We ran RPBE + Boltzmann transport with electron-phonon scattering on tetragonal HfAg (P4/nmm) (remark: the same calculation in r2SCAN missed its lab check) and found that its ρa(295 K), phonon-limited is 16.1 uOhm cm, its ρph along the c axis at 295 K is 22.8 uOhm cm, its phonon-limited electrical resistivity at 295 K from the direction-averaged conductivity is 17.8 uOhm cm and its electron mean free path λ at 295 K, from the ρλ product and the phonon-limited resistivity is 7.98 nm.

We ran r²SCAN+rVV10 on the etch step HCl(g) → Cl (on 1 Al) + H (on 1 O) (HCl splitting its H-Cl bond, starting over Al and O) on Al₂O₃(11̄02) (α phase, bare surface) (simulation cell with a 1.22 nm² cross-section parallel to the surface) (remark: not checked against measurements; no saddle was found; the barrier from the intact adsorbed state is unknown) and found that its activation energy from the initial state is 0.00 eV.